Q: What does r2SCAN+rVV10 give for monoclinic Hg3TeS2 in Cc?
A: The degree of elongation of the equilibrium particle shape is 1.08, the flatness of the equilibrium crystal habit is 1.07, the percentage of total facet area from the dominant form in the equilibrium morphology is 30 %, the average surface energy γ_avg of the Wulff particle is 0.308 J m⁻², the 5 nm particle formation energy is -0.100 eV per atom and the degree of sphericity of the equilibrium crystal habit is 0.91.

Q: What does r2SCAN+rVV10 give for Tl2BiAs in I-42d (remark: with most of the surface rearranged)?
A: The degree of elongation of the equilibrium particle shape is 1.1, the flatness of the equilibrium crystal habit is 1, the percentage of total facet area from the dominant form in the equilibrium morphology is 26 %, the average surface energy γ_avg of the Wulff particle is 0.37 J m⁻², the 5 nm particle formation energy is 0.264 eV per atom and the degree of sphericity of the equilibrium crystal habit is 0.97.

Q: What does r2SCAN+rVV10 give for orthorhombic Sr7In3N2 in Cmmm?
A: The degree of elongation of the equilibrium particle shape is 1.02, the flatness of the equilibrium crystal habit is 1.01, the average surface energy γ_avg of the Wulff particle is 0.731 J m⁻², the 5 nm particle formation energy is -0.489 eV per atom and the degree of sphericity of the equilibrium crystal habit is 0.96.

Q: What does r2SCAN+rVV10 give for rhombohedral Y3GaO6 in R-3?
A: The degree of elongation of the equilibrium particle shape is 1, the flatness of the equilibrium crystal habit is 1.02, the percentage of total facet area from the dominant form in the equilibrium morphology is 33 %, the average surface energy γ_avg of the Wulff particle is 1.50 J m⁻², the 5 nm particle formation energy is -3.301 eV per atom and the degree of sphericity of the equilibrium crystal habit is 0.945.

Task: estimate the r2SCAN result for orthorhombic Ti4N in Cmmm.
Answer: degree of elongation of the equilibrium particle shape 1.06, flatness of the equilibrium crystal habit 1, percentage of total facet area from the dominant form in the equilibrium morphology 27 %, average surface energy γ_avg of the Wulff particle 2.225 J m⁻², 5 nm particle formation energy -0.586 eV per atom and degree of sphericity of the equilibrium crystal habit 0.95

Q: What does r2SCAN+rVV10 give for Al2SiTe in I-42d?
A: The degree of elongation of the equilibrium particle shape is 1.08, the flatness of the equilibrium crystal habit is 1, the percentage of total facet area from the dominant form in the equilibrium morphology is 40 %, the average surface energy γ_avg of the Wulff particle is 0.89 J m⁻², the 5 nm particle formation energy is 0.006 eV per atom and the degree of sphericity of the equilibrium crystal habit is 0.96.

Q: What does r2SCAN+U give for triclinic BaCuO2(O2) in P-1?
A: The degree of elongation of the equilibrium particle shape is 1.183, the flatness of the equilibrium crystal habit is 1.39, the percentage of total facet area from the dominant form in the equilibrium morphology is 35 %, the average surface energy γ_avg of the Wulff particle is 0.37 J m⁻², the 5 nm particle formation energy is -1.273 eV per atom and the degree of sphericity of the equilibrium crystal habit is 0.82.

Task: estimate the r2SCAN+rVV10 result for tetragonal MgPdZn2 in I4/mmm.
Answer: degree of elongation of the equilibrium particle shape 1, flatness of the equilibrium crystal habit 1.002, percentage of total facet area from the dominant form in the equilibrium morphology 46 %, average surface energy γ_avg of the Wulff particle 1.40 J m⁻², 5 nm particle formation energy -0.268 eV per atom and degree of sphericity of the equilibrium crystal habit 0.95

Task: estimate the r2SCAN+rVV10 result for Ho3Te2Se2 in C2/m.
Answer: degree of elongation of the equilibrium particle shape 1.01, flatness of the equilibrium crystal habit 1.21, percentage of total facet area from the dominant form in the equilibrium morphology 60 %, average surface energy γ_avg of the Wulff particle 0.58 J m⁻², 5 nm particle formation energy -1.765 eV per atom and degree of sphericity of the equilibrium crystal habit 0.83

Task: estimate the r2SCAN result for orthorhombic NaNpO4 in Cmmm.
Answer: degree of elongation of the equilibrium particle shape 1.14, flatness of the equilibrium crystal habit 1.98, percentage of total facet area from the dominant form in the equilibrium morphology 47 %, average surface energy γ_avg of the Wulff particle 0.356 J m⁻², 5 nm particle formation energy -2.493 eV per atom and degree of sphericity of the equilibrium crystal habit 0.83

Q: What does r2SCAN give for rhombohedral Ba7Sn(BO3)6 in R-3?
A: The degree of elongation of the equilibrium particle shape is 1.07, the flatness of the equilibrium crystal habit is 1, the percentage of total facet area from the dominant form in the equilibrium morphology is 42 %, the average surface energy γ_avg of the Wulff particle is 0.78 J m⁻², the 5 nm particle formation energy is -2.822 eV per atom and the degree of sphericity of the equilibrium crystal habit is 0.931.

Q: What does r2SCAN give for tetragonal Hf3Al2 in P4/mbm?
A: The degree of elongation of the equilibrium particle shape is 1, the flatness of the equilibrium crystal habit is 1.03, the percentage of total facet area from the dominant form in the equilibrium morphology is 29 %, the average surface energy γ_avg of the Wulff particle is 2.00 J m⁻², the 5 nm particle formation energy is -0.064 eV per atom and the degree of sphericity of the equilibrium crystal habit is 0.96.

Q: What does r2SCAN give for tetragonal NbMn2Ni9 in P4/mmm?
A: The degree of elongation of the equilibrium particle shape is 1, the flatness of the equilibrium crystal habit is 1.04, the average surface energy γ_avg of the Wulff particle is 2.34 J m⁻², the 5 nm particle formation energy is 0.001 eV per atom and the degree of sphericity of the equilibrium crystal habit is 0.94.

Task: estimate the r2SCAN+rVV10 result for monoclinic Dy5Se7 in C2/m.
Answer: degree of elongation of the equilibrium particle shape 1.03, flatness of the equilibrium crystal habit 1.09, percentage of total facet area from the dominant form in the equilibrium morphology 49 %, average surface energy γ_avg of the Wulff particle 0.75 J m⁻², 5 nm particle formation energy -2.024 eV per atom and degree of sphericity of the equilibrium crystal habit 0.88

Task: estimate the r2SCAN result for orthorhombic FeCo2Ge3 in Pmma.
Answer: degree of elongation of the equilibrium particle shape 1.07, flatness of the equilibrium crystal habit 1.13, percentage of total facet area from the dominant form in the equilibrium morphology 23 %, average surface energy γ_avg of the Wulff particle 1.414 J m⁻², 5 nm particle formation energy 0.131 eV per atom and degree of sphericity of the equilibrium crystal habit 0.94

Task: estimate the r2SCAN result for hexagonal Fe6Ga2B in P-62m.
Answer: degree of elongation of the equilibrium particle shape 1.13, flatness of the equilibrium crystal habit 1, percentage of total facet area from the dominant form in the equilibrium morphology 41 %, average surface energy γ_avg of the Wulff particle 1.965 J m⁻², 5 nm particle formation energy 0.037 eV per atom and degree of sphericity of the equilibrium crystal habit 0.95

Q: What does r2SCAN give for rhombohedral SrHf4Se8 in R-3m?
A: The degree of elongation of the equilibrium particle shape is 1, the flatness of the equilibrium crystal habit is 1.391, the percentage of total facet area from the dominant form in the equilibrium morphology is 38 %, the average surface energy γ_avg of the Wulff particle is 0.43 J m⁻², the 5 nm particle formation energy is -1.553 eV per atom and the degree of sphericity of the equilibrium crystal habit is 0.90.

Task: estimate the r2SCAN+rVV10 result for hexagonal Sc3Ir2In3 in P-62m.
Answer: degree of elongation of the equilibrium particle shape 1, flatness of the equilibrium crystal habit 1.04, percentage of total facet area from the dominant form in the equilibrium morphology 48 %, average surface energy γ_avg of the Wulff particle 1.522 J m⁻², 5 nm particle formation energy -0.518 eV per atom and degree of sphericity of the equilibrium crystal habit 0.96

Q: What does r2SCAN+rVV10 give for orthorhombic Li9Mg3Zn2 in Immm (remark: with most of the surface rearranged)?
A: The degree of elongation of the equilibrium particle shape is 1.04, the flatness of the equilibrium crystal habit is 1.01, the percentage of total facet area from the dominant form in the equilibrium morphology is 26 %, the average surface energy γ_avg of the Wulff particle is 0.683 J m⁻², the 5 nm particle formation energy is 0.056 eV per atom and the degree of sphericity of the equilibrium crystal habit is 0.96.

Q: What does r2SCAN give for orthorhombic HfTi2N in Cmmm?
A: The degree of elongation of the equilibrium particle shape is 1.04, the flatness of the equilibrium crystal habit is 1.07, the percentage of total facet area from the dominant form in the equilibrium morphology is 19 %, the average surface energy γ_avg of the Wulff particle is 2.416 J m⁻², the 5 nm particle formation energy is -0.833 eV per atom and the degree of sphericity of the equilibrium crystal habit is 0.94.

Task: estimate the r2SCAN result for trigonal VCrGeC in P-3m1.
Answer: degree of elongation of the equilibrium particle shape 1.17, flatness of the equilibrium crystal habit 1, percentage of total facet area from the dominant form in the equilibrium morphology 36 %, average surface energy γ_avg of the Wulff particle 1.88 J m⁻², 5 nm particle formation energy -0.117 eV per atom and degree of sphericity of the equilibrium crystal habit 0.93

Q: What does r2SCAN give for orthorhombic W3CoB3 in Cmcm?
A: The degree of elongation of the equilibrium particle shape is 1, the flatness of the equilibrium crystal habit is 1.03, the percentage of total facet area from the dominant form in the equilibrium morphology is 25 %, the average surface energy γ_avg of the Wulff particle is 3.303 J m⁻², the 5 nm particle formation energy is -0.156 eV per atom and the degree of sphericity of the equilibrium crystal habit is 0.94.

Q: What does r2SCAN give for Ba3YO4 in C2/m (remark: with most of the surface rearranged)?
A: The degree of elongation of the equilibrium particle shape is 1.43, the flatness of the equilibrium crystal habit is 1.366, the percentage of total facet area from the dominant form in the equilibrium morphology is 55 %, the average surface energy γ_avg of the Wulff particle is 0.35 J m⁻², the 5 nm particle formation energy is -2.823 eV per atom and the degree of sphericity of the equilibrium crystal habit is 0.85.

Task: estimate the r2SCAN+rVV10 result for Bi2SbSe3 in P-3m1.
Answer: degree of elongation of the equilibrium particle shape 1, flatness of the equilibrium crystal habit 3.37, percentage of total facet area from the dominant form in the equilibrium morphology 61 %, average surface energy γ_avg of the Wulff particle 0.31 J m⁻², 5 nm particle formation energy -0.267 eV per atom and degree of sphericity of the equilibrium crystal habit 0.73